Compound; Symmetry; System; experimental value; Theory; Remark; Result
NiAuSn8; C222; under uniaxial strain of -2.25% in the [010] direction, other dimensions fixed; -; DFT (PBE); -; average DOS within approximately ±0.2 eV of the Fermi level 0.360 states/eV per atom
CaMg4Sc; P-6m2; -; -; PET-OMat-S (machine-learned potential); -; elastic stiffness constant C44 15.26 GPa
LaAgO2; R-3m; -; -; HSEsol; -; calculated energy band gap 4.2 eV
Sr3PCl3; Pm-3m; -; -; PET-OMat-S+D3(BJ) (machine-learned potential); -; cell volume per atom 31 Å³ per atom
Ca3CuVO6; C2/c; -; -; PBE+U; -; magnetization M 0.2 μB/atom
MgBeO2; P3m1; uniaxial strain ε = +1% along [1-100]; -; DFT (PBEsol); -; mean ε_trans -0.322 %
CrTe2; -; 2D sheet, εxx = +1.6%, other strain components zero, x ∥ shortest lattice vector; -; r2SCAN meta-GGA; -; WF 5.5 eV
Li7TaO6; R3; (0001) in-plane biaxial strain of +1.5%, no out-of-plane cell relaxation; -; MACE-MPA-0 (machine-learned potential); -; "energy difference ΔE with respect to the unstrained lattice 2.959 meV/atom; mean in-plane stress (negative in compression) 3.180 GPa"
β-LiPb; Pm-3m; -; -; r2SCAN+D3(BJ); -; "average DOS within approximately ±0.2 eV of the Fermi level 0.319 states/eV per atom; mean Fermi speed 15.03 10⁵ m/s; isotropic shear modulus μ (Hill approximation) 13.30 GPa; E_Hill 35.85 GPa; elastic stiffness constant C11 49.87 GPa; elastic stiffness constant C12 33.70 GPa"
GeSe; -; 2D sheet; -; DFT (PBE); doubtful; conduction-band effective mass 0.20 mₑ
orthorhombic ZnGeN2; -; -; band gap = 3.3 eV (approximate value); DFT (PBEsol); -; calculated lowest direct band-gap energy E_dir 1.781 eV
InGaS2; R3m; -; -; PET-OMAD-S+D3(BJ) (machine-learned potential); -; enthalpy of formation -0.6 eV atom⁻¹